Simulation summary

1. reaction Hf(CH3)2Cp2* → Hf(CH3)2(Cp)* + (Cp)* on Si-terminated HfSi(210) (axes b < c < a): rev-vdW-DF2 (remark: DFT didn't follow the whole path) Hf-C distance in the transition state (breaking bond) 2.50 Å, magnitude of the transition state's imaginary frequency (rigid slab) 49 cm-1, net Bader charge on the adsorbate in the transition state -0.21 e, zero-point correction to the forward barrier -0.04 eV
2. reaction HfHCp(NH)Cl* → HfH(NH)Cl* + (Cp)* on Hf/N-terminated HfN(100): rev-vdW-DF2 (remark: a much lower path may exist) Hf-C distance in the transition state (breaking bond) 3.06 Å, magnitude of the transition state's imaginary frequency (rigid slab) 46 cm-1, net Bader charge on the adsorbate in the transition state -1.11 e, zero-point correction to the forward barrier -0.07 eV